{"formula": "Pd2Ni", "sg": "Immm", "case": "(001) surface, 12.2 Å film", "xc": "SOGGA", "magnetization M [μB/atom]": 0.54}
{"formula": "D022 NbAl3", "xc": "DFT-r2SCAN", "density of states within about 0.4 eV of the Fermi energy [states/eV per atom]": 0.163}
{"formula": "MgCo6P4", "sg": "P-6m2", "case": "As incorporated on the P sublattice (As_P) (9-fold site), 1 in 12", "xc": "BEEF-vdW", "substitutional energy [eV]": 1.39}
{"formula": "KAuSe", "sg": "Cmcm", "case": "(100) surface, 9.7 Å film", "xc": "DFT-PBEsol", "surface formation energy [J m-2]": 0.19}
{"formula": "ordered Ga0.6Al0.4As", "sg": "I-4m2", "case": "(100) surface, 8.0 Å film", "xc": "DFT-r2SCAN", "electron affinity [eV]": 4.01}
{"formula": "epsilon-Ti2N", "case": "vanadium incorporated on the Ti sublattice, 12.5% V", "xc": "DFT-r2SCAN", "density of states within about 0.4 eV of the Fermi energy [states/eV per atom]": 0.488}
{"formula": "ordered PbS0.6Se0.4", "sg": "I4/mmm", "xc": "DFT-HSE06", "lattice parameter a [Å]": 4.283, "lattice parameter c [Å]": 30.23, "crystal density [g/cc]": 7.728, "mean nearest-neighbour distance [Å]": 2.985, "closest atom–atom distance [Å]": 2.958}
{"formula": "InSe3", "sg": "P1", "case": "2D sheet, 2 layers", "xc": "optB88-vdW", "remark": "doubtful", "electron affinity [eV]": 4.21}
{"formula": "Sr2FeO3", "sg": "Immm", "xc": "MACE-MPA-0 (machine-learned potential)", "average volume per atom [Å³/atom]": 15.6}
{"formula": "BNbO4", "sg": "F-43m", "case": "(110) surface, 5.4 Å film", "xc": "HISS+SOC", "calculated band-gap energy [eV]": 1.98}
{"formula": "Ta3W4N7", "sg": "P-6m2", "case": "C substituting for N (site 4 of 4), 14.3% C", "xc": "DFT-PBEsol", "density of states within about 0.4 eV of the Fermi energy [states/eV per atom]": 0.322}
{"formula": "Cu3AsS4", "sg": "P-43m", "xc": "DFT (LDA)", "density of states within about 0.4 eV of the Fermi energy [states/eV per atom]": 0.370}
{"formula": "Y2IrNiAl", "sg": "Imm2", "case": "(100) surface, 4.1 Å film", "xc": "DFT-PBEsol", "surface formation energy [J m-2]": 1.46}
{"formula": "Co6Pd", "sg": "I4/mmm", "case": "(100) surface, 3.8 Å film", "xc": "DFT-PBEsol", "work function [eV]": 4.43}
{"formula": "Ti3Ir4In", "sg": "P4/mmm", "xc": "DFT-HSE06", "density of states within about 0.4 eV of the Fermi energy [states/eV per atom]": 0.377}
{"formula": "TaW2S4Se2", "sg": "Cm", "xc": "DFT-PBEsol", "density of states within about 0.4 eV of the Fermi energy [states/eV per atom]": 0.310}